Calculated properties

compound & space group & case & method & remark & result \\
\hline
hafnium zirconate & Pc, #7 & defect pair of Ta at the Hf position and Y at the Zr position, ordered alloy structure & DFT-HSE06 & - & metastable (2-/-) charge transition level above the VBM 5.32 eV; metastable (2-/-) charge transition level below the CBM 0.26 eV \\
HfSiO4 & I41/amd & P on Si's site next to interstitial H & DFT-r2SCAN & some electrons of P_Si–H_i(-4) may be the host's own & metastable (4-/3-) charge transition level above the VBM 5.24 eV \\